DFT results

Formula	Case	Method	Remark	Dissociation energy at 0 K [eV]
gas-phase dissociation GaBr3(py)⁻ → GaBr3⁻ + pyridine	py: pyridine	ωB97M-V//ωB97X-D3(BJ)	not checked against measurements	0.75
the gas-phase dissociation benzotriazole⁻ → C6H4N3 (SMILES c1ccc2c(c1)[N]N=N2) + H⁻	-	ωB97M-V//ωB97X-D3(BJ)	not checked against measurements; more diffuse functions might bind the anion more; the ion is at best metastable; a dipole-bound anion wouldn't show in this basis	3.57
the gas-phase dissociation SiHFClI⁺ → SiHFCl + I⁺	-	ωB97M-V//ωB97X-D3(BJ)	not checked against measurements	3.75
gas-phase dissociation IrCp(PMe3)⁺ → Ir(PMe3)⁺ + Cp	-	ωB97M-V//ωB97X-D3(BJ)	not checked against measurements	4.00
fragmentation of gas-phase Ru(CO)4(PF3)⁺ to CO⁺ and neutral Ru(CO)3(PF3)	-	ωB97M-V//ωB97X-D3(BJ)	not checked against measurements	8.15
gas-phase reaction SO(OH)⁻ → S(OH) + O⁻	-	ωB97M-V//ωB97X-D3(BJ)	not checked against measurements	4.50
the gas-phase dissociation GaOF⁺ → GaO⁺ + F	-	ωB97M-V//ωB97X-D3(BJ)	not checked against measurements; unsure, as CCSD(T) disagrees	3.90
the gas-phase dissociation PtBr(CO)2⁺ → Pt(CO)2⁺ + Br	-	ωB97M-V//ωB97X-D3(BJ)	not checked against measurements	1.96
gas-phase dissociation HfCp2(OMe)2⁺ → HfCp2(OMe) + OCH3⁺ (rearranged)	-	ωB97M-V//ωB97X-D3(BJ)	not checked against measurements	3.86
gas-phase dissociation SbH2(tBu)⁻ → SbH2⁻ + tBu	-	ωB97M-V//ωB97X-D3(BJ)	not checked against measurements; the ion is at best metastable	0.15
SiHBr2⁺ + F dissociation pathway of isolated SiHFBr2⁺	-	ωB97M-V//ωB97X-D3(BJ)	not checked against measurements	3.50
loss of Br⁺ from gas-phase SnOBr2⁺ leaving neutral SnOBr	-	ωB97M-V//ωB97X-D3(BJ)	not checked against measurements	4.44
gas-phase dissociation AlMe2(O2CH)⁺ → AlMe2 + O2CH⁺ (rearranged)	-	ωB97M-V//ωB97X-D3(BJ)	not checked against measurements	4.48
gas-phase reaction YBr2⁻ → YBr + Br⁻	-	ωB97M-V//ωB97X-D3(BJ)	not checked against measurements	2.64
the gas-phase dissociation MoF2Cl⁻ → MoF2⁻ + Cl	-	ωB97M-V//ωB97X-D3(BJ)	not checked against measurements; a ground state's spin is unsure	4.57
gas-phase dissociation SiF2(NHtBu)⁻ → SiF2⁻ + NHtBu	-	ωB97M-V//ωB97X-D3(BJ)	not checked against measurements	3.82